Calculated properties

According to hybrid DFT (HSE06), N₂SrZn₂ (P-3m1) has an E_f of -0.29 eV per atom. At the DFT (r2SCAN) level, GaZr3N2 (P63/mmc) shows an E_f of -1.48 eV per atom.